Compound, Space group, Case, Functional, Remark, Result
alpha-Al2O3, R-3c, "complex formed by substitutional Hf on the Al site and substitutional Zr on the Al site, charge -1, spin 1/2, about C1 symmetry", HSE06, -, total net spin on aluminum atoms 0.04 electrons; total net spin on hafnium atoms 0.27 electrons; total net spin on oxygen atoms 0.31 electrons; total net spin on zirconium atoms 0.38 electrons
Rh, Fm-3m, "free-standing 2.96 nm thick (110) film, 22 atomic layers, 300 K, current along [1-10]", RPBE on rescaled r²SCAN geometries, not checked against measurements; functionals differ widely on its moments, "width-normalised Sharvin conductance GSh/W 65.8 G₀/nm; ballistic electrical conductance divided by cross-section area 1.70 ×10¹⁵ S/m²; ballistic conductance per unit area normalised by its bulk value 0.752; conductivity ratio σ/σ_bulk assuming equal, constant relaxation times 0.605"